DFT results

crystal, system, method, result
[Ru(NH3)3(OH)(H2O)2]⁺ dissolved in water, "octahedral, singlet", ωB97M-V/SMD//B3LYP-D4 with no outer waters, lowest Wiberg bond order from Ru to ammonia 0.36; highest Wiberg bond order from Ru to ammonia 0.42; WBI(Ru–OH) 0.42; Ru–OH2 Wiberg bond index 0.22
[Ru(NH3)4(H2O)2]3+ in water, "octahedral, doublet", ωB97M-V/SMD//B3LYP-D4 with no outer waters, lowest Wiberg bond order from Ru to ammonia 0.40; highest Wiberg bond order from Ru to ammonia 0.49; Ru–Ow Wiberg bond index (min) 0.33; highest Wiberg bond index (WBI) between Ru and a coordinated water molecule 0.34
[Ru(NH3)6]2+ in water, "octahedral, singlet", ωB97M-V/SMD//B3LYP-D4 with no outer waters, lowest Wiberg bond order from Ru to ammonia 0.35; highest Wiberg bond order from Ru to ammonia 0.36